First-principles data

[DFT (r2SCAN)] RbBa2ReO6 (space group P2_1/c, no. 14): mean Rb Bader volume = 22.9 Å³, mean Ba Bader volume = 24.7 Å³, mean Re Bader volume = 8.6 Å³, mean O Bader volume = 15.1 Å³